We ran HISS on a singly coordinated O with a dangling bond, bonded to one Si, near the SiO2/Si(001) interface, interface model 2 (3.8 Å into the amorphous SiO2 from interface 2, E_F at the VBM of Si, vs. H2 molecules) (remark: one site in one model; its depth differs with its charge; not checked against measurements) and found that its E_form(q = -1) with respect to the H-passivated site is 3.13 eV.